1. ordered Sn₀.₅Ge₂.₅N₄ (R3̄m), at 4 GPa: PET-MAD-S 1.6 (machine-learned potential) volume 10.3 Å³ per atom
2. Pb₂HfSnO₆ (P4/mmm): r²SCAN lattice constant a 4.110 Å, lattice constant c 8.159 Å, density 9.729 g/cm³, mean distance to the nearest neighbour 2.211 Å, shortest distance from Hf to its first shell of neighbours 2.054 Å, longest distance from Hf to its first shell of neighbours 2.055 Å